Calculated properties

At the HSE06 level, Ba(ClO2)2 (barium chlorite) [C2/m] shows a calculated band gap of 4.56 eV.